DFT results

| crystal | symmetry | system | functional | remark | energy difference ΔE with respect to the wurtzite phase [meV atom⁻¹] |
|---|---|---|---|---|---|
| tetragonal zinc monoselenide (ZnSe) | P4/nmm, tetragonal | - | PBEsol+D3(BJ) | - | 146.4 |
| 3C-SiC | F-43m | - | r²SCAN | doubtful: it includes the strain energy of another functional's geometry | -3.69 |
| cubic indium mononitride (InN) | F$\bar{4}$3m, cubic | - | optB86b-vdW | doubtful: it includes the strain energy of another functional's geometry | 8.73 |
| ZnO | P63/mmc | - | MACE-MPA-0+D3(BJ) (machine-learned potential) | - | 280.2 |
| AlP | P-6m2 | - | WC | doubtful: it includes the strain energy of another functional's geometry | 420.8 |
| hexagonal gallium mononitride (GaN) | P$\bar{6}$m2, hexagonal | - | GFN1-xTB (tight binding) | - | 587.3 |
| wurtzite indium monoantimonide | P6$_{3}$mc, hexagonal | relaxed from Cmc2_1 | PBE+D4 | - | 0.00 |
| hexagonal gallium monophosphide (GaP) | P6$_{3}$/mmc, hexagonal | - | GFN1-xTB (tight binding) | - | 397.9 |
| 3C-aluminium nitride | - | - | SevenNet-0+D3(BJ) (machine-learned potential) | - | 14.52 |
| magnesium monoxide (MgO) | - | - | rVV10 | - | -69.26 |
| hexagonal SiGe | P6$_{3}$/mmc, hexagonal | - | SevenNet-l3i5 (machine-learned potential) | - | 221.1 |
| cubic zinc monosulfide | - | - | GGA-PBE | - | -2.95 |
| BP | P-6m2 | started as WC type | LDA | doubtful: it includes the strain energy of another functional's geometry | 1258 |
| hexagonal cadmium(II) telluride | - | relaxed from Cmc2_1 | LDA | doubtful: it includes the strain energy of another functional's geometry | 0.03 |
| trigonal copper monoiodide (CuI) | P3m1, trigonal | - | GFN1-xTB (tight binding) | doubtful: it relaxed to a cell whose proportions differ from the given one's by over 8% | 147.3 |
| NaCl-type aluminium arsenide | - | - | LDA+SOC | doubtful: it includes the strain energy of another functional's geometry | 203.9 |